compound; system; functional; remark; log10 of the reaction probability per collision from the gas (300 °C, if the layer doesn't block it)
the reaction Mo((CH3)3CN)2(N(CH3)2)2* → Mo(CH3C(CH2)(CH3)N)((CH3)3CN)(N(CH3)2)2* + H* on Mo(321) precovered with 1.8 (CH3)3CN per nm²; 1.67 nm² cell; harmonic transition-state theory on rev-vdW-DF2; "this method missed its lab check on clean surfaces' barriers; may be too fast, as any rise to the separated fragments isn't counted"; 0.0